{"compound": "NaLiMgGe", "space_group": "F-43m", "method": "hybrid DFT (HSE06)", "computed direct gap E_g^dir [eV]": 1.01, "computed electronic band gap E_g with SOC included [eV]": 0.22}
{"compound": "monoclinic sodium lithium cerium sulfide Na2LiCe3S6", "space_group": "No. 12", "method": "hybrid DFT (HSE06)", "computed direct gap E_g^dir [eV]": 2.86}
{"compound": "Cd3ZnSe4", "space_group": "P-43m", "method": "hybrid DFT (HSE06)", "computed direct gap E_g^dir [eV]": 1.70, "computed electronic band gap E_g with SOC included [eV]": 1.56, "computed direct band gap with SOC [eV]": 1.56}
{"compound": "NiMnTaO6", "space_group": "P42nm", "method": "hybrid DFT (HSE06)", "computed direct gap E_g^dir [eV]": 1.48}